{"formula": "CdZnAt4", "sg": "I-4", "case": "1 + 1 superlattice", "xc": "PET-MAD-S 1.6 (machine-learned potential)", "mean atomic volume [A^3/atom]": 41.9}